{"compound": "cubic Pd3In", "space_group": "Pm-3m", "method": "DFT-PBEsol", "remark": "doubtful", "density of states within about 0.4 eV of the Fermi level [states/eV per atom]": 0.654}
{"compound": "hexagonal YGa2", "space_group": "P6/mmm", "system": "neutral Ga vacancy (V_{Ga}), 24-atom cell", "method": "DFT-r2SCAN", "density of states within about 0.4 eV of the Fermi level [states/eV per atom]": 0.454}
{"compound": "rhombohedral CdSnSbBi", "space_group": "R3m", "system": "Al substitutional on Cd (Al_{Cd}), 14.3% Al", "method": "DFT-PBE", "density of states within about 0.4 eV of the Fermi level [states/eV per atom]": 0.171}
{"compound": "rhombohedral HfNbC2", "space_group": "R-3m", "system": "N substitutional on C (N_{C}), 1 in 14", "method": "DFT-PBEsol", "density of states within about 0.4 eV of the Fermi level [states/eV per atom]": 0.309}
{"compound": "trigonal Mo4S4SeTe3", "space_group": "P3m1", "system": "Cl substitutional on S (Cl_{S}) (site 3 of 4), 25% Cl", "method": "DFT (LDA)", "density of states within about 0.4 eV of the Fermi level [states/eV per atom]": 0.304}
{"compound": "NbWSSe3", "space_group": "P3m1", "system": "neutral Nb-on-W antisite, 24-atom cell", "method": "rev-vdW-DF2", "remark": "doubtful", "density of states within about 0.4 eV of the Fermi level [states/eV per atom]": 0.542}
{"compound": "monoclinic Hf2TiIrSi4", "space_group": "Pm", "method": "vdW-DF2", "density of states within about 0.4 eV of the Fermi level [states/eV per atom]": 0.476}
{"compound": "trigonal TiNbAlC", "space_group": "P-3m1", "system": "neutral C vacancy (V_{C}) (next to 6 Ti), 32-atom cell", "method": "revPBE", "density of states within about 0.4 eV of the Fermi level [states/eV per atom]": 0.440}
{"compound": "hcp Re", "space_group": "P63/mmc", "method": "DFT (LDA)", "density of states within about 0.4 eV of the Fermi level [states/eV per atom]": 0.836}
{"compound": "PtNiSi", "space_group": "P3m1", "method": "r2SCAN+rVV10", "density of states within about 0.4 eV of the Fermi level [states/eV per atom]": 0.342}
{"compound": "rutile-type RuO2", "system": "Cl substitutional on O (Cl_{O}), 25% Cl", "method": "DFT-PBE", "remark": "doubtful: the average over energy may be far from the value at the Fermi level itself, and can even change the other way", "density of states within about 0.4 eV of the Fermi level [states/eV per atom]": 0.581}
{"compound": "rhombohedral InBP2", "space_group": "R3m", "method": "PBE+D3(BJ)", "density of states within about 0.4 eV of the Fermi level [states/eV per atom]": 0.080}
{"compound": "VTaC2", "space_group": "R-3m", "system": "Mo substituting for V, 25% Mo", "method": "DFT-r2SCAN", "density of states within about 0.4 eV of the Fermi level [states/eV per atom]": 0.397}
{"compound": "trigonal SnHfNb2S8", "space_group": "P3m1", "system": "neutral S vacancy (V_{S}) (site 8 of 8), 48-atom cell", "method": "DFT (LDA)", "density of states within about 0.4 eV of the Fermi level [states/eV per atom]": 0.355}
{"compound": "NbMoS2Se2", "space_group": "P-6m2", "method": "GFN1-xTB (tight binding)", "density of states within about 0.4 eV of the Fermi level [states/eV per atom]": 0.583}
{"compound": "WC-type NbN", "space_group": "P-6m2", "system": "neutral O at an interstitial site (O_{i}), 36-atom cell", "method": "AM05", "density of states within about 0.4 eV of the Fermi level [states/eV per atom]": 0.108}